Simulation summary

Compound  Method  Remark  Result
rhombohedral KPrTe2(10-11) deposited on cubic InAs(110)  r2SCAN+rVV10 with HSE06 band edges  4f levels left out  valence band offset E_v(KPrTe2) − E_v(InAs) -0.28 eV; conduction band offset E_c(KPrTe2) − E_c(InAs) 1.03 eV
rhombohedral ZnPdF6(01-12) deposited on loellingite FeAs2(010)  r2SCAN+rVV10 with HSE06 band edges  -  valence band offset E_v(ZnPdF6) − E_v(FeAs2) -2.41 eV; conduction band offset E_c(ZnPdF6) − E_c(FeAs2) 0.16 eV
orthorhombic Rb2PtS2(001) deposited on stannite Cu2CdGeTe4(110)  r2SCAN+rVV10 with HSE06 band edges  -  valence band offset E_v(Rb2PtS2) − E_v(Cu2CdGeTe4) 0.09 eV; conduction band offset E_c(Rb2PtS2) − E_c(Cu2CdGeTe4) 1.97 eV
cubic InP(110) deposited on cubic InAs(110)  r2SCAN+rVV10  -  valence band offset E_v(InP) − E_v(InAs) -0.37 eV